compound  space group  theory  remark  formation energy [eV/atom]
CrGaSe3  Cmc21  rev-vdW-DF2  -  -0.52
SrMo₃W₃S₈  #1  DFT (r2SCAN)  -  -0.96
Co₃Ge₄  #12  RPA@r2SCAN  -  -0.05
Sc₄RhCu₂Ga  #166  r2SCAN+D3(BJ)  -  -0.61
HfTiMoPd  P4mm  DFT (r2SCAN)  -  -0.45
BaAu₂ZnIn  #119  PET-OMat-S (machine-learned potential)  -  -0.53
MgHg₂ZnS₄  #160  DFT (r2SCAN)  -  -0.75
Ti₂ZnAl₃  #194  hybrid DFT (HSE06)  doubtful: it includes the strain energy of another functional's geometry  -0.36
Ba₃Sr₃Ir₃Al₂Ga  #8  hybrid DFT (HSE06)  -  -0.45
Ta₃S₄  #176  hybrid DFT (HSE06)  doubtful: it includes the strain energy of another functional's geometry  -1.13
MgAl₂Se₂S₂  #5  DFT (PBEsol)  -  -1.05
Ta₃Ag  #223  DFT (PBEsol)  -  0.22